First-principles data

formula & symmetry & system & theory & remark & result \\
\hline
(100) Ta$_{4}$AlSi surface & I422 & slab thickness = 12.4 Å & LDA & - & DOS near E$_{F}$ (about ±0.2 eV) 0.769 states/eV per atom \\
wolframite-type indium vanadate & P2/c & point defect Ge$_\text{In}$, site fraction 1/4 & r2SCAN+D3(BJ) & doubtful & calculated largest energy gap near the Fermi level 1.536 eV \\
CsRbPtC2 & P3m1 & (11-20) surface, 11.0 Å film & r²SCAN & - & E$_{vac}$ − E$_{CBM}$ 0.79 eV \\
(001) Au$_{5}$Sn$_{4}$ surface & I4/m & slab thickness = 8.1 Å & GGA-PBEsol & - & average nearest-neighbor distance 2.709 Å; separation of the film's two opposite outermost atomic planes 7.412 Å; shortest interatomic distance d$_{min}$ 2.673 Å \\
YTaN$_{2}$ & P6$_{3}$/mmc & - & vdW-DF3-opt1 & - & DOS near E$_{F}$ (about ±0.2 eV) 0.030 states/eV per atom \\
CsRhSe2 & R3m & (11-20) surface, 7.8 Å film & HSE06 & - & E$_{vac}$ − E$_{VBM}$ 3.66 eV \\
Sc$_{4}$NS & C2/m & point defect Br$_\text{S}$, site fraction 1/6 & r2SCAN+SOC & doubtful: it includes the strain energy of another functional's geometry & substitution energy E$_{sub}$ 2.61 eV \\
ZnCo$_{5}$Al$_{3}$Si$_{6}$ & C2/m & intermediate defect pair & GGA-PBEsol & doubtful & pairwise interaction energy ΔE$_{int}$ (positive = repulsive) 0.401 eV \\
ZnIn$_{2}$SnO$_{6}$ & R3 & point defect Ge$_\text{Sn}$, site fraction 1/7 & r²SCAN & - & a-axis lattice constant 5.381 Å; c 14.29 Å; average distance from the impurity site to the 6 nearest atoms 1.941 Å; volumetric strain based on volume per atom -0.929 % \\
Sc$_{2}$Co$_{3}$Pt & P6$_{3}$/mmc & point defect Vac$_\text{Sc}^{0}$, 36-site supercell & HISS & - & DOS near E$_{F}$ (about ±0.4 eV) 0.348 states/eV per atom; spin polarization near the Fermi level -8.69 %; net spin magnetic moment per cell 23.95 μ_B; largest local magnetic moment (spin contribution) 1.955 μ_B \\
V4MoMn5 & P4/mmm & - & HSE06 & - & DOS near E$_{F}$ (about ±0.2 eV) 0.305 states/eV per atom \\
TaPtSi & F-43m & - & GGA-PBEsol & - & cell volume per atom 17.5 Å³ per atom \\
(001) PtNi$_{2}$ surface & I4$_{1}$/amd & slab thickness = 5.5 Å & HSE06 & doubtful & spin polarization near the Fermi level -28.73 % \\
La2AgZn4Ge3 & P-4m2 & neutral Zn vacancy (site 1 of 3), 30-atom cell & r²SCAN & - & DOS near E$_{F}$ (about ±0.4 eV) 0.309 states/eV per atom \\
FeCu8 & I4/mmm & (110) surface, 10.7 Å film & GGA-PBEsol & not the ground state & E$_{vac}$ − E$_{F}$ 4.69 eV \\
(100) W$_{4}$Cr$_{5}$ surface & I4/mmm & slab thickness = 8.9 Å & r²SCAN & - & DOS near E$_{F}$ (about ±0.2 eV) 0.842 states/eV per atom \\